DFT (LDA) gives ordered Zn0.5Hg0.5S [#156] a calculated band gap of 0.26 eV.